compound & symmetry & case & method & n-type Seebeck coefficient S (CRTA, n = 10²⁰ cm⁻³, T = 900 K) [μV/K] & CRTA Seebeck coefficient α at a p-type carrier density of 10²⁰ cm⁻³ and 900 K [μV/K] \\
\hline
TiRu$_{2}$Ge & Fm$\bar{3}$m, #225 & temperature: 900, doping: 20 & a constant relaxation time in r2SCAN with spin-orbit coupling & -58 & 120 \\